DFT results

According to HSE06, the (11-20) surface of TiVInC in P63mc (7.6 Å film) (remark: doubtful: it includes the strain energy of another functional's geometry) has a specific surface energy of 2.28 J/m².

According to HISS, a (0001)-oriented surface of Pd₃In in P6₃/mmc (11.3 Å film) (remark: doubtful: it includes the strain energy of another functional's geometry) has a specific surface energy of 1.23 J/m².

According to PBEsol+D3, a (001)-oriented surface of monoclinic NaSbS₂ (8.5 Å film) (remark: doubtful: it includes the strain energy of another functional's geometry) has a specific surface energy of 0.44 J/m².

At the r2SCAN level, a (001)-oriented surface of Mn₃P in Cmcm (3.4 Å film) (remark: not the ground state) shows a specific surface energy of 1.24 J/m².

At the HSE06 level, a (110)-oriented surface of FeBiO₄ in I4₁md (4.8 Å film) (remark: doubtful: it includes the strain energy of another functional's geometry) shows a specific surface energy of 0.71 J/m².

According to HISS, a (112̄0)-oriented surface of RhAl₃ in P6₃/mmc (6.4 Å film) (remark: doubtful: it includes the strain energy of another functional's geometry) has a specific surface energy of 1.49 J/m².

At the r²SCAN+D3(BJ)-ATM level, the (11-20) surface of GaAl3N3As in P3m1 (4.9 Å film) shows a specific surface energy of 1.18 J/m².

According to PET-OMat-S (machine-learned potential), a (010)-oriented surface of YZr₅N₆ in C2/m (14.6 Å film) has a specific surface energy of 2.51 J/m².

At the PBEsol level, a (101̄0)-oriented surface of Y₃CuAl₃Ge₂ in P6̄2m (18.1 Å film) shows a specific surface energy of 1.26 J/m².

According to HSE06, a (110)-oriented surface of RhCo in P4mm (5.5 Å film) (remark: doubtful: it includes the strain energy of another functional's geometry) has a specific surface energy of 1.90 J/m².

According to PBEsol, a (112̄0)-oriented surface of Sr₂PtNiO₆ in R3̄ (8.3 Å film) has a specific surface energy of 1.10 J/m².

According to PBEsol, a (001)-oriented surface of Cr₂Al₃ in P4₁32 (8.1 Å film) (remark: doubtful) has a specific surface energy of 2.00 J/m².

According to PET-OMAD-S (machine-learned potential), a (112̄0)-oriented surface of SrAgCu in P6̄m2 (13.4 Å film) has a specific surface energy of 0.79 J/m².

At the LDA level, a (100)-oriented surface of Ca₄PbTe₅ in I4/mmm (6.7 Å film) (remark: doubtful: it includes the strain energy of another functional's geometry) shows a specific surface energy of 0.84 J/m².

At the r²SCAN+rVV10 level, a (112̄0)-oriented surface of ordered ScTe₀.₅S₀.₅ in R3m (7.5 Å film) (remark: doubtful: it includes the strain energy of another functional's geometry) shows a specific surface energy of 1.14 J/m².

At the TM level, a (101)-oriented surface of Ir₃Ge in I4/mcm (6.6 Å film) (remark: doubtful: it includes the strain energy of another functional's geometry) shows a specific surface energy of 2.47 J/m².

According to PET-OMAD-S (machine-learned potential), a (100)-oriented surface of Ta₃Mo₅ in I4mm (4.5 Å film) has a specific surface energy of 2.85 J/m².

At the MACE-MPA-0 (machine-learned potential) level, a (110)-oriented surface of Ta₃Ru₄Al in P4/mmm (10.8 Å film) shows a specific surface energy of 2.06 J/m².

At the PBEsol level, a (010)-oriented surface of SnGe₂Te₆ in C2/c (12.3 Å film) shows a specific surface energy of 0.29 J/m².

At the HSE06 level, a (110)-oriented surface of Co₂PtAl₃ in P4/mmm (7.9 Å film) (remark: doubtful: it includes the strain energy of another functional's geometry) shows a specific surface energy of 1.38 J/m².

At the MACE-MPA-0 (machine-learned potential) level, a (010)-oriented surface of SrAl₂TiO₆ in C2/c (11.0 Å film) shows a specific surface energy of 1.82 J/m².

At the optPBE-vdW level, a (112̄0)-oriented surface of Hf₄AuC₂P in P6̄m2 (8.3 Å film) (remark: doubtful: it includes the strain energy of another functional's geometry) shows a specific surface energy of 2.17 J/m².

At the MACE-MPA-0 (machine-learned potential) level, the (100) surface of V3Ru5 in Pbam (5.2 Å film) shows a specific surface energy of 2.66 J/m².

According to r²SCAN-L, a (001)-oriented surface of Au₃InAl in P2₁/m (16.1 Å film) (remark: doubtful: it includes the strain energy of another functional's geometry) has a specific surface energy of 0.49 J/m².

At the BEEF-vdW level, a (110)-oriented surface of Rh₂ZnGe in P4/mmm (8.5 Å film) (remark: doubtful: it includes the strain energy of another functional's geometry) shows a specific surface energy of 1.07 J/m².

According to PET-MAD-S 1.6 (machine-learned potential), the (11-20) surface of HfTi2SiC4 in P3m1 (8.4 Å film) has a specific surface energy of 1.96 J/m².

At the r2SCAN level, a (010)-oriented surface of YNbN₂ in Pnma (4.9 Å film) shows a specific surface energy of 2.15 J/m².

At the PBEsol level, a (100)-oriented surface of BaFeP in P4/nmm (11.4 Å film) shows a specific surface energy of 1.09 J/m².

At the PBEsol level, the (010) surface of Zn2SeTe in Cm (8.3 Å film) shows a specific surface energy of 0.34 J/m².

According to PBEsol, the (100) surface of TlHBr2 in I4/mcm (3.7 Å film) has a specific surface energy of 0.15 J/m².

At the HISS level, a (100)-oriented surface of Ti₂Bi in I4/mmm (10.2 Å film) (remark: doubtful: it includes the strain energy of another functional's geometry) shows a specific surface energy of 1.46 J/m².

According to PET-OMAD-S (machine-learned potential), a (001)-oriented surface of Tl₂CdGeSe₄ in I4̄2m (13.4 Å film) has a specific surface energy of 0.69 J/m².